Calculated properties

Within r²SCAN+rVV10, Cu3(TeO3)2Br2 (C2/m) is found to have a single-crystal elastic constant C46 of -4.1 GPa.
Within r2SCAN, Li12Mg3Si4 (I-43d) is found to have a single-crystal elastic constant C11 of 79.4 GPa, a single-crystal elastic constant C12 of 18.3 GPa and a single-crystal elastic constant C44 of 42.8 GPa.
Within r²SCAN+U, B₂BaNiO₅ (P1) is found to have a single-crystal elastic constant C11 of 57.6 GPa, a single-crystal elastic constant C12 of 36.3 GPa, a single-crystal elastic constant C13 of 50.8 GPa, a single-crystal elastic constant C22 of 136 GPa, a single-crystal elastic constant C23 of 46.3 GPa and a single-crystal elastic constant C33 of 116 GPa.
Cs2AgHgCl6 (I4/mmm) was studied in r²SCAN+rVV10, where its single-crystal elastic constant C11 equals 37.3 GPa, its single-crystal elastic constant C12 equals 16.5 GPa, its single-crystal elastic constant C13 equals 10.8 GPa, its single-crystal elastic constant C33 equals 46.2 GPa, its single-crystal elastic constant C44 equals 9.5 GPa and its single-crystal elastic constant C66 equals 18.7 GPa.
SiTa₂Zr (Cmcm) was studied in r2SCAN, where its single-crystal elastic constant C44 equals 85.2 GPa, its single-crystal elastic constant C55 equals 112 GPa and its single-crystal elastic constant C66 equals 84.8 GPa.
CoNi₄W (C2/m) was studied in r2SCAN, where its single-crystal elastic constant C46 equals -53.2 GPa.
MgO₁₆Ti₈ (P1) was studied in r²SCAN+U, where its single-crystal elastic constant C24 equals -19.2 GPa, its single-crystal elastic constant C25 equals -23.1 GPa, its single-crystal elastic constant C26 equals -26.0 GPa, its single-crystal elastic constant C34 equals -17.7 GPa, its single-crystal elastic constant C35 equals -16.5 GPa and its single-crystal elastic constant C36 equals -21.4 GPa.
C₃S₆Ta₆Y (C2/m) was studied in r2SCAN, where its single-crystal elastic constant C46 equals 2.0 GPa.
B₂GaMg₂Ru₅ (Pmc2₁) was studied in r2SCAN, where its single-crystal elastic constant C44 equals 72.6 GPa, its single-crystal elastic constant C55 equals 103 GPa and its single-crystal elastic constant C66 equals 99.8 GPa.
Within r2SCAN, O₂Y (P1̄) is found to have a single-crystal elastic constant C24 of 9.4 GPa, a single-crystal elastic constant C25 of 2.3 GPa, a single-crystal elastic constant C26 of 10.6 GPa, a single-crystal elastic constant C34 of 4.8 GPa, a single-crystal elastic constant C35 of 21.8 GPa and a single-crystal elastic constant C36 of 4.8 GPa.
BaMo₂O₁₄P₄ (C2/c) was studied in r²SCAN+U, where its single-crystal elastic constant C46 equals 11.3 GPa.
Within r²SCAN+rVV10, C₃H₃AgN₂O₃S (P2₁/c) is found to have a single-crystal elastic constant C46 of 2.7 GPa.
Within r2SCAN, CuI₃NaO₉ (P1̄) is found to have a single-crystal elastic constant C24 of 8.9 GPa, a single-crystal elastic constant C25 of 5.5 GPa, a single-crystal elastic constant C26 of -2.7 GPa, a single-crystal elastic constant C34 of 1.6 GPa, a single-crystal elastic constant C35 of -5.9 GPa and a single-crystal elastic constant C36 of -2.0 GPa.
Within r²SCAN+rVV10, AlBr₃NS (P2₁/c) is found to have a single-crystal elastic constant C46 of -0.9 GPa.
Within r2SCAN, Zr4O (Cmce) is found to have a single-crystal elastic constant C44 of 63.1 GPa, a single-crystal elastic constant C55 of 70.4 GPa and a single-crystal elastic constant C66 of 32.5 GPa.
Al₃PdY (Pnma) was studied in r2SCAN, where its single-crystal elastic constant C44 equals 70.3 GPa, its single-crystal elastic constant C55 equals 37.6 GPa and its single-crystal elastic constant C66 equals 59.1 GPa.
Within r2SCAN, Ba5ZnGa2 (I4/mcm) is found to have a single-crystal elastic constant C11 of 27.1 GPa, a single-crystal elastic constant C12 of 16.5 GPa, a single-crystal elastic constant C13 of 11.4 GPa, a single-crystal elastic constant C33 of 29.4 GPa, a single-crystal elastic constant C44 of 8.2 GPa and a single-crystal elastic constant C66 of 12.8 GPa.
Within r2SCAN, IrRh₃Y₄ (P4/mmm) is found to have a single-crystal elastic constant C11 of 174 GPa, a single-crystal elastic constant C12 of 89.1 GPa, a single-crystal elastic constant C13 of 101 GPa, a single-crystal elastic constant C33 of 166 GPa, a single-crystal elastic constant C44 of 41.8 GPa and a single-crystal elastic constant C66 of 32.1 GPa.
Within r2SCAN, CaInLaSn (Pmmm) is found to have a single-crystal elastic constant C44 of 27.0 GPa, a single-crystal elastic constant C55 of 34.1 GPa and a single-crystal elastic constant C66 of 37.9 GPa.
Within r2SCAN, Ba₂Lu₂O₅ (Ima2) is found to have a single-crystal elastic constant C11 of 147 GPa, a single-crystal elastic constant C12 of 78.2 GPa, a single-crystal elastic constant C13 of 65.0 GPa, a single-crystal elastic constant C22 of 167 GPa, a single-crystal elastic constant C23 of 59.8 GPa and a single-crystal elastic constant C33 of 162 GPa.
Within r2SCAN, Ca₂SiZn (Amm2) is found to have a single-crystal elastic constant C11 of 119 GPa, a single-crystal elastic constant C12 of 14.8 GPa, a single-crystal elastic constant C13 of 24.7 GPa, a single-crystal elastic constant C22 of 83.8 GPa, a single-crystal elastic constant C23 of 26.0 GPa and a single-crystal elastic constant C33 of 73.9 GPa.
NbSbTi₆ (Amm2) was studied in r2SCAN, where its single-crystal elastic constant C44 equals 75.5 GPa, its single-crystal elastic constant C55 equals 29.1 GPa and its single-crystal elastic constant C66 equals 63.9 GPa.
Within r2SCAN, orthorhombic ClO₄Rb is found to have a single-crystal elastic constant C44 of 3.3 GPa, a single-crystal elastic constant C55 of 8.7 GPa and a single-crystal elastic constant C66 of 10.0 GPa.
Within r2SCAN, B₂CaO₆Y (R3̄) is found to have a single-crystal elastic constant C15 of -0.4 GPa.